Calculations on Sr3Lu(BO3)3 [R-3] with r2SCAN shifted to the HSE06 gap yield a RI (long-wavelength limit) of 1.73, a high-frequency dielectric constant ε_∞ of 2.98, an index of refraction at 589 nm of 1.74, a long-wavelength birefringence of 0.012, a birefringence value (Δn) at λ = 589 nm of 0.012 and an Abbe number of 63.
With r2SCAN shifted to the HSE06 gap, we obtain for AgCrSe3Sr [#11] a RI (long-wavelength limit) of 2.98, a high-frequency dielectric constant ε_∞ of 8.89, an index of refraction at 589 nm of 3.58, a long-wavelength birefringence of 0.161, a birefringence value (Δn) at λ = 589 nm of 0.425 and a direct-transition absorption onset at α = 1 × 10⁴ cm⁻¹ of 1.41 eV.
Calculations on Zr3Ni4Bi2Sb2 [I-42m] with r2SCAN shifted to the HSE06 gap yield a RI (long-wavelength limit) of 4.29, a high-frequency dielectric constant ε_∞ of 18.4, an index of refraction at 589 nm of 4.92, a long-wavelength birefringence of 0.008, a birefringence value (Δn) at λ = 589 nm of 0.687 and a direct-transition absorption onset at α = 1 × 10⁴ cm⁻¹ of 1.35 eV.
With r2SCAN+rVV10 shifted to the HSE06 gap, we obtain for Na2P2S6Tl2 [#12] a RI (long-wavelength limit) of 2.29, a high-frequency dielectric constant ε_∞ of 5.27, an index of refraction at 589 nm of 2.43, a long-wavelength birefringence of 0.102, a birefringence value (Δn) at λ = 589 nm of 0.161 and a direct-transition absorption onset at α = 1 × 10⁴ cm⁻¹ of 3.03 eV.
With r2SCAN shifted to the HSE06 gap, we obtain for AtCa2N [#194] a RI (long-wavelength limit) of 2.38, a high-frequency dielectric constant ε_∞ of 5.68, an index of refraction at 589 nm of 2.56, a long-wavelength birefringence of 0.062, a birefringence value (Δn) at λ = 589 nm of 0.072 and a direct-transition absorption onset at α = 1 × 10⁴ cm⁻¹ of 2.68 eV.
Calculations on CsLaTa2O7 [P4/mmm] with r2SCAN shifted to the HSE06 gap yield a RI (long-wavelength limit) of 1.96, a high-frequency dielectric constant ε_∞ of 3.86, an index of refraction at 589 nm of 2.00, a long-wavelength birefringence of 0.052, a birefringence value (Δn) at λ = 589 nm of 0.050 and an Abbe number of 38.
Calculations on GaO3Sb [#9] with r2SCAN shifted to the HSE06 gap yield a RI (long-wavelength limit) of 2.00, a high-frequency dielectric constant ε_∞ of 4.00, an index of refraction at 589 nm of 2.06, a long-wavelength birefringence of 0.074, a birefringence value (Δn) at λ = 589 nm of 0.082 and an Abbe number of 24.
With r2SCAN+rVV10 shifted to the HSE06 gap, we obtain for CuNaTe3Th [#63] a RI (long-wavelength limit) of 2.87, a high-frequency dielectric constant ε_∞ of 8.25, an index of refraction at 589 nm of 3.44, a long-wavelength birefringence of 0.181, a birefringence value (Δn) at λ = 589 nm of 0.176 and a direct-transition absorption onset at α = 1 × 10⁴ cm⁻¹ of 1.89 eV.
With r2SCAN+rVV10 shifted to the HSE06 gap, we obtain for Cl8Mg3Sn [#166] a RI (long-wavelength limit) of 1.84, a high-frequency dielectric constant ε_∞ of 3.40, an index of refraction at 589 nm of 1.89, a long-wavelength birefringence of 0.067, a birefringence value (Δn) at λ = 589 nm of 0.071 and an Abbe number of 26.
With r2SCAN+rVV10 shifted to the HSE06 gap, we obtain for Br3ClNa4 [#221] a RI (long-wavelength limit) of 1.67, a high-frequency dielectric constant ε_∞ of 2.77, an index of refraction at 589 nm of 1.69, an Abbe number of 39, a direct-transition absorption onset at α = 1 × 10⁴ cm⁻¹ of 5.73 eV and a calculated offset of the absorption onset above the band gap of 0.01 eV.
With r2SCAN+rVV10 shifted to the HSE06 gap, we obtain for CsAuNpTe3 [Cmcm] a RI (long-wavelength limit) of 2.90, a high-frequency dielectric constant ε_∞ of 8.43, an index of refraction at 589 nm of 3.00, a long-wavelength birefringence of 0.506, a birefringence value (Δn) at λ = 589 nm of 0.610 and a direct-transition absorption onset at α = 1 × 10⁴ cm⁻¹ of 1.51 eV.
With r2SCAN+rVV10 shifted to the HSE06 gap, we obtain for C22H24N4O10 [#2] a RI (long-wavelength limit) of 1.76, a high-frequency dielectric constant ε_∞ of 3.09, an index of refraction at 589 nm of 1.82, a long-wavelength birefringence of 0.483, a birefringence value (Δn) at λ = 589 nm of 0.585 and an Abbe number of 13.
Calculations on Ba2BrGdO3 [#129] with r2SCAN shifted to the HSE06 gap yield a RI (long-wavelength limit) of 1.91, a high-frequency dielectric constant ε_∞ of 3.64, an index of refraction at 589 nm of 1.94, a long-wavelength birefringence of 0.035, a birefringence value (Δn) at λ = 589 nm of 0.037 and an Abbe number of 38.
With r2SCAN+U shifted to the HSE06 gap, we obtain for As2FeO6 [#12] a RI (long-wavelength limit) of 1.96, a high-frequency dielectric constant ε_∞ of 3.83, an index of refraction at 589 nm of 1.99, a long-wavelength birefringence of 0.073, a birefringence value (Δn) at λ = 589 nm of 0.077 and a direct-transition absorption onset at α = 1 × 10⁴ cm⁻¹ of 4.14 eV.
Calculations on CCaNa3O7P [#11] with r2SCAN shifted to the HSE06 gap yield a RI (long-wavelength limit) of 1.54, a high-frequency dielectric constant ε_∞ of 2.38, an index of refraction at 589 nm of 1.56, a long-wavelength birefringence of 0.069, a birefringence value (Δn) at λ = 589 nm of 0.073 and an Abbe number of 70.
With r2SCAN shifted to the HSE06 gap, we obtain for NaNpO8Te2 [#2] a RI (long-wavelength limit) of 2.12, a high-frequency dielectric constant ε_∞ of 4.50, an index of refraction at 589 nm of 2.27, a long-wavelength birefringence of 0.396, a birefringence value (Δn) at λ = 589 nm of 0.534 and a direct-transition absorption onset at α = 1 × 10⁴ cm⁻¹ of 2.44 eV.
Calculations on F6InNa2Tl [#146] with r2SCAN shifted to the HSE06 gap yield a RI (long-wavelength limit) of 1.55, a high-frequency dielectric constant ε_∞ of 2.41, an index of refraction at 589 nm of 1.57, a long-wavelength birefringence of 0.002, a birefringence value (Δn) at λ = 589 nm of 0.001 and an Abbe number of 38.
Calculations on Cs4Na2BiP [P-6m2] with r2SCAN+rVV10 shifted to the HSE06 gap yield a RI (long-wavelength limit) of 2.72, a high-frequency dielectric constant ε_∞ of 7.40, an index of refraction at 589 nm of 3.11, a long-wavelength birefringence of 0.111, a birefringence value (Δn) at λ = 589 nm of 0.221 and a direct-transition absorption onset at α = 1 × 10⁴ cm⁻¹ of 1.13 eV.
With r2SCAN+U shifted to the HSE06 gap, we obtain for AgF4LiNi [#74] a RI (long-wavelength limit) of 1.56, a high-frequency dielectric constant ε_∞ of 2.43, an index of refraction at 589 nm of 1.57, a long-wavelength birefringence of 0.008, a birefringence value (Δn) at λ = 589 nm of 0.009 and an Abbe number of 52.
Calculations on C11H11NO5Zn [#4] with r2SCAN+rVV10 shifted to the HSE06 gap yield a RI (long-wavelength limit) of 1.68, a high-frequency dielectric constant ε_∞ of 2.83, an index of refraction at 589 nm of 1.71, a long-wavelength birefringence of 0.174, a birefringence value (Δn) at λ = 589 nm of 0.196 and an Abbe number of 31.
Calculations on B3H4NO5 [#15] with r2SCAN shifted to the HSE06 gap yield a RI (long-wavelength limit) of 1.59, a high-frequency dielectric constant ε_∞ of 2.53, an index of refraction at 589 nm of 1.60, a long-wavelength birefringence of 0.070, a birefringence value (Δn) at λ = 589 nm of 0.071 and an Abbe number of 95.
With r2SCAN shifted to the HSE06 gap, we obtain for KNa2RhH6 [P-3m1] a RI (long-wavelength limit) of 1.69, a high-frequency dielectric constant ε_∞ of 2.86, an index of refraction at 589 nm of 1.74, a long-wavelength birefringence of 0.013, a birefringence value (Δn) at λ = 589 nm of 0.010 and an Abbe number of 19.
With r2SCAN shifted to the HSE06 gap, we obtain for BaMg2Zr2O7 [I4/mmm] a RI (long-wavelength limit) of 1.95, a high-frequency dielectric constant ε_∞ of 3.79, an index of refraction at 589 nm of 1.98, a long-wavelength birefringence of 0.024, a birefringence value (Δn) at λ = 589 nm of 0.030 and an Abbe number of 39.
Calculations on C12H11NO2 [#2] with r2SCAN+rVV10 shifted to the HSE06 gap yield a RI (long-wavelength limit) of 1.82, a high-frequency dielectric constant ε_∞ of 3.33, an index of refraction at 589 nm of 1.92, a long-wavelength birefringence of 0.532, a birefringence value (Δn) at λ = 589 nm of 0.689 and an Abbe number of 10.
Calculations on silicon arsenide [#36] with r2SCAN+rVV10 shifted to the HSE06 gap yield a RI (long-wavelength limit) of 3.13, a high-frequency dielectric constant ε_∞ of 9.79, an index of refraction at 589 nm of 3.53, a long-wavelength birefringence of 0.216, a birefringence value (Δn) at λ = 589 nm of 0.213 and a direct-transition absorption onset at α = 1 × 10⁴ cm⁻¹ of 2.27 eV.
Calculations on Ca4S3Se [#13] with r2SCAN shifted to the HSE06 gap yield a RI (long-wavelength limit) of 2.16, a high-frequency dielectric constant ε_∞ of 4.66, an index of refraction at 589 nm of 2.25, a long-wavelength birefringence of 0.000, a birefringence value (Δn) at λ = 589 nm of 0.000 and an Abbe number of 18.
With r2SCAN shifted to the HSE06 gap, we obtain for CuPS3Tl [#14] a RI (long-wavelength limit) of 2.53, a high-frequency dielectric constant ε_∞ of 6.38, an index of refraction at 589 nm of 2.70, a long-wavelength birefringence of 0.122, a birefringence value (Δn) at λ = 589 nm of 0.144 and an Abbe number of 11.
With r2SCAN+rVV10 shifted to the HSE06 gap, we obtain for CaTe4Y2 [#10] a RI (long-wavelength limit) of 2.72, a high-frequency dielectric constant ε_∞ of 7.38, an index of refraction at 589 nm of 3.16, a long-wavelength birefringence of 0.151, a birefringence value (Δn) at λ = 589 nm of 0.349 and a direct-transition absorption onset at α = 1 × 10⁴ cm⁻¹ of 2.46 eV.
With r2SCAN shifted to the HSE06 gap, we obtain for Sr3MgV2O9 [P-3m1] a RI (long-wavelength limit) of 2.34, a high-frequency dielectric constant ε_∞ of 5.46, an index of refraction at 589 nm of 2.51, a long-wavelength birefringence of 0.077, a birefringence value (Δn) at λ = 589 nm of 0.118 and a direct-transition absorption onset at α = 1 × 10⁴ cm⁻¹ of 2.87 eV.
Calculations on CrLi4O12W3 [#1] with r2SCAN+U shifted to the HSE06 gap yield a RI (long-wavelength limit) of 2.50, a high-frequency dielectric constant ε_∞ of 6.23, an index of refraction at 589 nm of 2.28, a long-wavelength birefringence of 0.237, a birefringence value (Δn) at λ = 589 nm of 0.461 and a direct-transition absorption onset at α = 1 × 10⁴ cm⁻¹ of 1.40 eV.
With r2SCAN shifted to the HSE06 gap, we obtain for Rb2Ti(PO4)2 [P-3] a RI (long-wavelength limit) of 1.69, a high-frequency dielectric constant ε_∞ of 2.87, an index of refraction at 589 nm of 1.73, a long-wavelength birefringence of 0.025, a birefringence value (Δn) at λ = 589 nm of 0.029 and an Abbe number of 26.
Calculations on CsCuKSb [#63] with r2SCAN+rVV10 shifted to the HSE06 gap yield a RI (long-wavelength limit) of 2.55, a high-frequency dielectric constant ε_∞ of 6.49, an index of refraction at 589 nm of 3.19, a long-wavelength birefringence of 0.301, a birefringence value (Δn) at λ = 589 nm of 1.061 and a direct-transition absorption onset at α = 1 × 10⁴ cm⁻¹ of 2.10 eV.